DFT results

Within DD-r²SCAN, sulfur substituting for oxygen (S(O)) in monoclinic HfO2 in P2_1/c (on the O site with 3 Hf neighbours at a mean 2.08 Å, net spin 1 μB at charge +3 and 0 μB at charge +2) (remark: it has rearranged away from the named sites; one charge is never the lowest (negative U)) is found to have a mass-weighted displacement ΔQ between the charge states (+3/+2) of 4.96 amu^½ Å and a largest displacement of an atom between the charge states (+3/+2) of 0.45 Å. Within r2SCAN meta-GGA, S at the coincidence-site interface joining Mo(001) to TiN(001) (substituting for Mo 1.8 Å from the interface plane, one solute atom per 0.79 nm², matched at 8:9 surface cells, rotated by 45°, TiN strained by -0.7% and -0.7%) (remark: not checked against measurements; an idealized interface, with no sites tried inside the TiN) is found to have a segregation energy from a substitutional site in bulk Mo (negative if bound) of -2.79 eV. Within HSE06-D3(BJ)//r²SCAN+rVV10 with a ωB97M-V cluster correction, the etch step F(g) → F (on its neighbour Si), with the surface's Si-Si parted (the first reaction of F• near the Ge-Si back bond of (*Si)2GeF2; once the site has reacted with 1 F2; Ge in place of the reacting Si atom) on Si(100)-(2×1), with one F on each dimer atom (1.18 nm² cell) (remark: not checked against measurements) is found to have a reaction energy (from the separated reactants to the product) of -3.06 eV. CH3C adlayer on the Ir(211) surface (1.09 nm² cell) was studied in RPBE//rev-vdW-DF2, where its mean formation energy per adsorbate (0.9 per nm², against CH4(g) and H2(g)) equals 1.37 eV, its mean formation energy per adsorbate (2.7 per nm², against CH4(g) and H2(g)) equals 1.43 eV, its mean formation energy per adsorbate (3.7 per nm², against CH4(g) and H2(g)) equals 1.45 eV, its mean formation energy per adsorbate (4.6 per nm², against CH4(g) and H2(g)) equals 1.48 eV, its mean formation energy per adsorbate (5.5 per nm², against CH4(g) and H2(g)) equals 1.50 eV and its mean formation energy per adsorbate (7.3 per nm², against CH4(g) and H2(g)) equals 1.73 eV. Iron substituting for silicon (Fe(Si)) in sinoite (Si2N2O) (charge +1, spin 3/2, about C1 symmetry) was studied in DD-PBE0 on HSE06 geometries (remark: the ground state is unsure), where its net spin on all the Fe atoms equals 3.36 electrons, its net spin on all the N atoms equals -0.62 electrons, its net spin on all the O atoms equals 0.18 electrons and its net spin on all the Si atoms equals 0.08 electrons. MoCl5 adsorbed on a full inhibitor layer of iodoethane (bound by EtI + H* → C2H5* + HI; 4.5 per nm²), less one molecule per cell, on a-Al2O3 with a surface OH coverage of 7.2 per nm² (1.11 nm² cell, gas at 10 Pa) was studied in transition-state theory on optB88-vdW//r²SCAN+rVV10 (remark: not checked against measurements; a better pose may have been missed; one patch of a glass that a learned potential made; the slab has a lower form; with estimated vibrations), where its log10 of the equilibrium fractional coverage by the intact molecule, ignoring reactions (400 °C) equals -7.0. An In atom (with a share of the trapped electrons; neighbours O at 2.15, 2.20, 2.20, 2.21 and 2.56 Å; nearest metal In at 2.80 Å; 4.25 Å from the defect) at interstitial H (charge -1; as a hydroxyl; nearest metals Ga at 2.3 Å, Ga at 2.8 Å, In at 3.3 Å, In at 3.3 Å and In at 3.6 Å) in amorphous InGaZnO4 quenched at 270 K/ps was studied in r2SCAN meta-GGA (remark: a learned potential made the glass; metals trap two of the electrons, and in HSE06 such forms are almost never as stable as charge +1), where its gain of s electrons in the atom's sphere (relative to the same atom without the defect) equals 0.09. Within PBEsol on rescaled r²SCAN geometries, migration of the hydrogen interstitial in OsAl in Pm-3m (remark: not checked against measurements) is found to have a migration barrier for diffusion in three dimensions (without zero-point energy) of 0.23 eV and a migration barrier for diffusion in three dimensions (with zero-point energy from r2SCAN) of 0.18 eV. Within DFT (PBEsol), monoclinic HfO2 (P21/c) alloyed with Ca and Nb at 3.12% and 6.25% of the metal sites, respectively (stress-free, one quasi-random Hf29Nb2CaO64 cell) is found to have a mean static permittivity (at fixed strain) of 19.2, a lowest principal static permittivity (at fixed strain) of 15.5, a middle principal static permittivity (at fixed strain) of 20.0 and a highest principal static permittivity (at fixed strain) of 22.2. Within r²SCAN-D4//ωB97X-D3(BJ), gaseous Pt(O2CH)⁻ (singlet, rearranged, anion of: (formato)platinum) is found to have an electronic energy of the triplet relative to the singlet of 0.36 eV. the reaction cyclo[CH2CH2CH2CH2CH2]* → cyclo[CH2CH2CH2CH2CH]* + H* on Si-terminated ZrSi2(021) (axes c < a < b) was studied in optB88-vdW//rev-vdW-DF2 (remark: not checked against measurements), where its reaction energy (each species adsorbed separately) equals -0.66 eV. SiCl4 adsorbed at the a-SiO2 surface with an F density of 4.1 per nm² (coverage 0.69 per nm², intact) was studied in r²SCAN+rVV10 (remark: one small patch, and a learned potential made the glass; the surface is metastable, as it has a lower form), where its net Bader charge on the adsorbate equals 0.03 e and its vacuum level shift on adsorption equals -0.05 eV. The manganese–vacancy complex (Mn(Ga)–V(Ga)) in wurtzite GaN in P6_3mc (net spin 3 μB at charge -2 and 4 μB at charge -3) was studied in DD-r²SCAN (remark: such values missed their lab check), where its relaxation energy (charge -2, from the geometry of charge -3) equals 0.59 eV, its Huang Rhys factor (charge -2, from the geometry of charge -3) equals 12, its effective phonon energy (charge -2, along the -2/-3 configuration coordinate) equals 43 meV, its relaxation energy (charge -3, from the geometry of charge -2) equals 0.68 eV, its Huang Rhys factor (charge -3, from the geometry of charge -2) equals 14 and its effective phonon energy (charge -3, along the -2/-3 configuration coordinate) equals 43 meV. layered hexagonal (held flat) AlN with Gd on 8.33% of the cation sites (clamped to the wurtzite phase's (0001) plane at -3% biaxial strain, one quasi-random Al44Gd4N48 cell) was studied in r²SCAN+rVV10, where its mean Bader charge of Al equals 2.50 e, its mean Bader charge of Gd equals 1.85 e and its mean Bader charge of N equals -2.44 e. CaCu2Ge2 in I4/mmm was studied in DFT (PBEsol) (remark: not checked against measurements), where its product ρλ of resistivity and mean free path (constant mean free path, along a) equals 14.5 ×10⁻¹⁶ Ω m², its product ρλ of resistivity and mean free path (constant mean free path, along c) equals 9.25 ×10⁻¹⁶ Ω m² and its product ρλ of resistivity and mean free path (constant mean free path, averaged over directions) equals 12.2 ×10⁻¹⁶ Ω m². Within BEEF-vdW on rescaled rev-vdW-DF2 geometries, one P atom filling a single Mo vacancy 5.0 Å beneath the Si-terminated (112) facet of tetragonal-phase MoSi2 (remark: the same calculation in rev-vdW-DF2 missed its lab check on pure metals) is found to have a substitution energy (P taken from gaseous PH3 minus 3/2 H2, Mo returned to solid Mo) of 4.46 eV.